{"compound": "HfCl4", "space_group": "P2/c", "method": "r2SCAN+rVV10//rev-vdW-DF2", "remark": "not checked against measurements; has imaginary modes", "harmonic formation enthalpy at 298 K relative to solid Hf and gaseous Cl2 at 1 bar [eV/atom]": -2.151}
{"compound": "gas-phase fragmentation of the FeOCl⁻ anion to FeO⁻ and atomic chlorine", "method": "ωB97M-V//ωB97X-D3(BJ)", "remark": "not checked against measurements; spin-contaminated", "dissociation energy at 0 K [eV]": 5.12}
{"compound": "breaking of the Si-N bond in a cluster model of SiCN, Si(OH)3-N(CH3)2, by HF with H3O⁺ participation in the aqueous phase", "system": "3 further explicit waters, etchant at 1 mol/L, its parts already together, associative path", "method": "PBE0-D3(BJ)/SMD//B3LYP-D4", "remark": "this method missed its lab check; the change with temperature is unreliable; ωB97M-V's Si-N barriers are far below those from measured etch rates", "log10 of the Eyring rate constant per bond (s⁻¹) at 80 °C and 1 M preassociated etchant": 8.1}
{"compound": "hydroxylated (101) face of α-cristobalite (SiO2) bearing 4.9 Q³ silanols per nm²", "system": "etch step (*O)3Si(OH) + H2O(g) → (*O)2Si(OH)2 + *OH (H2O breaking the Si-O back bond, with a neighbouring group of the surface as the proton's relay), 1.63 nm² cell", "method": "rev-vdW-DF2//r2SCAN+rVV10", "remark": "not checked against measurements", "reactant adsorption energy (negative if bound) [eV]": -0.69, "product energy relative to the separated reactants [eV]": 0.59, "reaction energy from separated reactants to product at the most favorable site found [eV]": -0.07}